Computed values

formula, symmetry, functional, calculated VBM–CBM gap [eV]
Ca2BiInO6, "R3, #146", HSE06, 2.51